formula	symmetry	functional	theoretical band-gap energy [eV]
RhAsO4	I41md	HSE06	1.50
CeSnSe4	Imm2	r2SCAN+rVV10	0.70
CsPbF3	R3c	GW (G₀W₀@HSE06)	6.68
KBaSb	F-43m	r2SCAN+rVV10	1.54